Calculated properties

aeschynite-type CaTa₂O₆, neutral tantalum vacancy by r2SCAN => total magnetic moment change ΔM upon vacancy formation 1 μ_B
hexagonal ZnHf₄N₃ (space group P6₃/mmc, no. 194), neutral zinc vacancy by r2SCAN => total magnetic moment change ΔM upon vacancy formation 0.00 μ_B